Calculated properties

thermal ALD of CuAl on Al/Cu-terminated η2-CuAl(001) (axes b < c < a) from [CuCl]3, then AlH(CH3)2, doses: 10 Pa for 2 s then 100 Pa for 10 s, with 5 s purges
functional: a mean-field microkinetic model on r2SCAN+rVV10//rev-vdW-DF2 (worse than guessing on published processes)
remark: this model missed its lab check; growth may be false or begin too cold, as the functionals may put it too far downhill; growth from the precursor alone may be false; saturation is unsure, as dense layers rebuild the surface; self-limited growth, off the film's composition
net Al deposition per ALD cycle at 100 °C: 1.6 atoms/nm²
net Cu deposition per ALD cycle at 100 °C: 18 atoms/nm²

thermal ALD of CuAl2 on Al/Cu-terminated θ-CuAl2(101) from Cu(dmap)2, then Al(CH3)3, doses: 10 Pa for 2 s then 100 Pa for 10 s, with 5 s purges, dmap: 1-dimethylamino-2-propoxide
functional: a mean-field microkinetic model on rev-vdW-DF2 (worse than guessing on published processes)
remark: this model missed its lab check; the precursor already loosens a ligand as it lands; the model has no sink for the precursor's carbon, so any that stays limits growth; saturation is unsure, as dense layers rebuild the surface; the cycles deposit an excess of the co-reactant's metal, with solid Al2O3 favoured; the co-reactant alone keeps depositing its own metal
net Al deposition per ALD cycle at 400 °C: 3.7 atoms/nm²
net Cu deposition per ALD cycle at 400 °C: 0.00 atoms/nm²

thermal ALD of Ni2Al3 on Al-terminated Ni2Al3(10-11) from Ni(iPr-amd)2, then AlH3(N(CH3)3), doses: 10 Pa for 2 s then 100 Pa for 10 s, with 5 s purges, iPr-amd: N,N'-diisopropylacetamidinate
functional: a mean-field microkinetic model on r2SCAN+rVV10//rev-vdW-DF2 (worse than guessing on published processes)
remark: this model missed its lab check; the precursor already loosens a ligand as it lands; the model has no sink for the precursor's carbon, so any that stays limits growth; saturation is unsure, as dense layers rebuild the surface; the cycles deposit an excess of the co-reactant's metal, with solid AlN favoured; the co-reactant alone keeps depositing its own metal; not yet steady
net Al deposition per ALD cycle at 300 °C: 62000 atoms/nm²
net Ni deposition per ALD cycle at 300 °C: 0.14 atoms/nm²
net Al deposition per ALD cycle at 400 °C: 110000 atoms/nm²
net Ni deposition per ALD cycle at 400 °C: 0.080 atoms/nm²